Computed values

Q: What does PW91 give for the (110) surface of TiHfSi₂ in P2₁/m (15.1 Å film)?
A: The density of states within about 0.2 eV of the Fermi energy is 0.570 states/eV per atom.

Task: estimate the LDA result for PtNiGeSi in P21/m.
Answer: density of states within about 0.2 eV of the Fermi energy 0.353 states/eV per atom

Task: estimate the LDA result for a (001) surface slab of CoRuSi₂ (about 9 Å thick).
Answer: density of states within about 0.2 eV of the Fermi energy 0.476 states/eV per atom

Task: estimate the PBEsol result for the (100) surface of Co₂ThSi₂ in I4/mmm (4.0 Å film).
Answer: density of states within about 0.2 eV of the Fermi energy 0.539 states/eV per atom and maximum site-projected spin moment 0.000 μB

Q: What does PBE give for a (0001) surface slab of AuMg₃ (about 13 Å thick, with Ag for the outermost Mg)?
A: The density of states within about 0.2 eV of the Fermi energy is 0.409 states/eV per atom.

Task: estimate the PBEsol result for the (112̄0) surface of AlCu₂Ag₂ in R3m (5.6 Å film) (remark: doubtful).
Answer: density of states within about 0.2 eV of the Fermi energy 0.379 states/eV per atom

Task: estimate the r²SCAN result for fluorite-type Ga₂Au.
Answer: density of states within about 0.2 eV of the Fermi energy 0.288 states/eV per atom and Fermi-surface average of v_F 11.61 10⁵ m/s

Q: What does PBEsol give for the (001) surface of ZrAs₂ (zirconium diarsenide) in Pnma (9.0 Å film) (remark: doubtful)?
A: The density of states within about 0.2 eV of the Fermi energy is 0.106 states/eV per atom.

Task: estimate the PBE result for BiPb in P4/mmm.
Answer: density of states within about 0.2 eV of the Fermi energy 0.528 states/eV per atom and Fermi-surface average of v_F 11.02 10⁵ m/s

Q: What does PBEsol give for NbTaN₂ in P6̄m2?
A: The density of states within about 0.2 eV of the Fermi energy is 0.189 states/eV per atom, the Fermi-surface average of v_F is 4.621 10⁵ m/s, the polycrystalline shear modulus in the Voigt-Reuss-Hill approximation is 222.2 GPa, the aggregate Young's modulus Y (VRH) is 551.9 GPa, the C11 is 654.8 GPa and the C12 is 232.0 GPa.

Q: What does r²SCAN+rVV10 give for CoRu in Cmcm?
A: The density of states within about 0.2 eV of the Fermi energy is 1.215 states/eV per atom and the Fermi-surface average of v_F is 2.667 10⁵ m/s.

Task: estimate the PBEsol result for a (110) film of HfSi2 (about 11 Å thick, with Zr for the outermost Hf).
Answer: density of states within about 0.2 eV of the Fermi energy 0.361 states/eV per atom

Task: estimate the PBE result for ZnPtCa₂ in Amm2.
Answer: density of states within about 0.2 eV of the Fermi energy 0.567 states/eV per atom, Fermi-surface average of v_F 4.848 10⁵ m/s, polycrystalline shear modulus in the Voigt-Reuss-Hill approximation 20.75 GPa, aggregate Young's modulus Y (VRH) 53.99 GPa, Poisson's ratio (Hill) 0.301 and longitudinal sound speed in the polycrystalline material 3.578 km s⁻¹

Q: What does WC give for a (111) film of Au (about 12 Å thick, with Cu for the outermost Au)?
A: The density of states within about 0.2 eV of the Fermi energy is 0.330 states/eV per atom.

Q: What does PBE give for the (001) surface of CrB-type tantalum monoboride (6.3 Å film)?
A: The density of states within about 0.2 eV of the Fermi energy is 0.362 states/eV per atom.

Q: What does optB86b-vdW give for the (100) surface of HfCo₂Si₂ in I4/mmm (3.7 Å film)?
A: The density of states within about 0.2 eV of the Fermi energy is 0.848 states/eV per atom.

Task: estimate the PBE result for the (100) surface of AuCd-type IrMo (11.1 Å film).
Answer: density of states within about 0.2 eV of the Fermi energy 0.884 states/eV per atom

Task: estimate the PBEsol result for the (100) surface of Al₄CuAu in I422 (12.3 Å film).
Answer: density of states within about 0.2 eV of the Fermi energy 0.373 states/eV per atom

Q: What does PBE give for the (100) surface of NiPdSi₂ in Pmn2₁ (6.8 Å film)?
A: The density of states within about 0.2 eV of the Fermi energy is 0.384 states/eV per atom.

Task: estimate the PBEsol result for Sn₂CGe in R3m.
Answer: density of states within about 0.2 eV of the Fermi energy 0.188 states/eV per atom and Fermi-surface average of v_F 4.544 10⁵ m/s

Task: estimate the revPBE result for the (11-20) surface of AgAl6 in R-3 (3.8 Å film).
Answer: density of states within about 0.2 eV of the Fermi energy 0.368 states/eV per atom

Q: What does PBE give for the (001) surface of FeSb₂ (iron diantimonide) in Pnnm (4.7 Å film) (remark: doubtful)?
A: The density of states within about 0.2 eV of the Fermi energy is 1.124 states/eV per atom.

Task: estimate the PBE result for the (001) surface of CdMg₂ in Cmcm (5.0 Å film).
Answer: density of states within about 0.2 eV of the Fermi energy 0.409 states/eV per atom

Q: What does LDA give for an atomically thin sheet of HfSeTe in P3m1 (1 layer)?
A: The density of states within about 0.2 eV of the Fermi energy is 0.291 states/eV per atom.

Q: What does PBEsol give for the (112̄0) surface of CoFeMn in P3m1 (6.1 Å film) (remark: doubtful)?
A: The density of states within about 0.2 eV of the Fermi energy is 1.209 states/eV per atom, the spin polarisation in the vicinity of the Fermi level is -32.01 % and the maximum site-projected spin moment is 3.073 μB.

Q: What does PBE give for MnP in Pnma?
A: The density of states within about 0.2 eV of the Fermi energy is 1.017 states/eV per atom.

Q: What does PBEsol give for CoNiGeSi in P21/m?
A: The density of states within about 0.2 eV of the Fermi energy is 0.400 states/eV per atom.

Q: What does rev-vdW-DF2 give for the (100) surface of C54 titanium digermanide (3.7 Å film)?
A: The density of states within about 0.2 eV of the Fermi energy is 0.689 states/eV per atom.

Q: What does vdW-DF-cx give for the (110) surface of RuNi in P4/mmm (9.0 Å film)?
A: The density of states within about 0.2 eV of the Fermi energy is 1.551 states/eV per atom.

Q: What does r²SCAN give for the (100) surface of Sn₈AuPd in C222 (13.2 Å film) (remark: doubtful)?
A: The density of states within about 0.2 eV of the Fermi energy is 0.438 states/eV per atom.

Task: estimate the PBE+D3(BJ) result for an atomically thin sheet of Pt₂STe in R3m (1 layer).
Answer: density of states within about 0.2 eV of the Fermi energy 0.544 states/eV per atom

Task: estimate the r²SCAN result for the (100) surface of PdPtSi in C2/m (13.1 Å film).
Answer: density of states within about 0.2 eV of the Fermi energy 0.263 states/eV per atom